Simulation summary

[DFT (r2SCAN)] amorphous InGaZnO4 of low density (4.75 g/cm³), Ga atom (bonded to 4 O; 2.78 Å from the defect) at an O vacancy holding two H (charge +2; as one H on metal and a hydroxyl; the missing O was bonded to 1 Ga and 2 Zn; nearest metals Ga at 1.8 Å, Zn at 2.5 Å, Zn at 2.8 Å, In at 3.1 Å and Ga at 3.7 Å) (remark: not checked against measurements; a learned potential made the glass; without the cell's charged background, about 0.2 eV higher per unit of positive charge; with the core hole its sign may differ): initial-state ΔBE(Ga 1s) vs. the Ga mean in the defect-free film = 0.00 eV, initial-state chemical shift of the Ga 1s XPS binding energy from the same atom's defect-free value = 0.22 eV
[DFT (r2SCAN)] amorphous Ga2O3 (a-Ga2O3), Ga atom (bonded to 4 O; to 5 O without the defect; 3.69 Å from the defect) at an O vacancy (charge +2; the missing O was bonded to 3 Ga; nearest metals Ga at 2.4 Å, Ga at 2.4 Å, Ga at 3.0 Å, Ga at 3.2 Å and Ga at 3.5 Å) (remark: not checked against measurements; a learned potential made the glass; includes a lasting rearrangement of the glass; without the cell's charged background, about 0.2 eV higher per unit of positive charge; with the core hole its sign may differ): initial-state ΔBE(Ga 1s) vs. the Ga mean in the defect-free film = 0.17 eV, initial-state chemical shift of the Ga 1s XPS binding energy from the same atom's defect-free value = 0.08 eV